First-principles data

Crystal; Case; Theory; Remark; E(+1/-3) − E_V, with E_V of In0.5Ga0.5As [eV]
Ga vacancy near the Al2O3/As-terminated In0.5Ga0.5As(001) interface; 8.4 Å into the In0.5Ga0.5As from interface 2, the lower As-terminated (001) face of In0.5Ga0.5As against Al2O3, at a site bonded to 4 As; TASK; "one site in one model; the defect moves or rebonds away from this site; not converged with the cell's size; the same calculation in HSE06 missed its lab check"; 0.45